| Compound | Space group | Theory | Calculated energy band gap [eV] |
|---|---|---|---|
| CuZnAs | F-43m | DFT-HSE06 | 0.12 |